DFT results

- KP4N7 [Pmn21]: r²SCAN bulk elastic modulus 117 GPa
- marcasite-type OsP2 [Pnnm]: r²SCAN bulk elastic modulus 223 GPa
- cubic Ba2YAsO6 [Fm-3m, no. 225]: r²SCAN bulk elastic modulus 153 GPa
- LuAlCO [R-3m]: r²SCAN bulk elastic modulus 174 GPa
- rhombohedral ZnAl2Rh2O7 [R3m, no. 160]: r²SCAN bulk elastic modulus 225 GPa
- monoclinic Nb3Ru2CuSn3 [Cc, no. 9]: r²SCAN bulk elastic modulus 155 GPa
- beta-TaON [P21/c]: r²SCAN bulk elastic modulus 292 GPa
- orthorhombic perovskite NdGaO3: r²SCAN bulk elastic modulus 187 GPa [observed: bulk modulus 177 GPa (GdFeO3-type perovskite, isothermal, from high-pressure compression)]